{"compound": "OH-terminated anatase TiO2(001) (4.7 terminal OH nm⁻²)", "system": "surface Ti atom (bonded to 6 O; 1.5 Å below the adsorbate-free surface's top heavy atom) beside the adsorbed product of the step O-H* + MoO2Cl2 → O-MoO2Cl* + HCl, at a coverage of 0.78/nm²", "method": "r²SCAN+rVV10", "remark": "the real surface's full reconstruction is left out; the product may have lower forms", "shortest bond length Ti-O [Å]": 1.78, "longest bond length Ti-O [Å]": 2.26}